First-principles data

CSi4 (Imm2)
functional: DFT (PBEsol)
density of electronic states g(E) within roughly 0.4 eV on either side of the Fermi level: 0.088 states/eV per atom

Pt9AuCu2 (P4/mmm)
functional: optPBE-vdW
density of electronic states g(E) within roughly 0.4 eV on either side of the Fermi level: 0.959 states/eV per atom

Ba2MgGa4Al3 (P-4m2)
functional: SOGGA
density of electronic states g(E) within roughly 0.4 eV on either side of the Fermi level: 0.314 states/eV per atom

SbPTe3 (C2/m)
functional: r2SCAN+D3(BJ)
density of electronic states g(E) within roughly 0.4 eV on either side of the Fermi level: 0.143 states/eV per atom

TaWMoCo9 (R3m)
functional: DFT (r2SCAN)
density of electronic states g(E) within roughly 0.4 eV on either side of the Fermi level: 0.830 states/eV per atom

CuS (F-43m)
functional: DFT (LDA)
density of electronic states g(E) within roughly 0.4 eV on either side of the Fermi level: 0.712 states/eV per atom

V2AlC MAX phase
functional: DFT (LDA)
density of electronic states g(E) within roughly 0.4 eV on either side of the Fermi level: 0.557 states/eV per atom

ScPdGa5 (P4/mmm)
functional: hybrid DFT (HSE06)
density of electronic states g(E) within roughly 0.4 eV on either side of the Fermi level: 0.276 states/eV per atom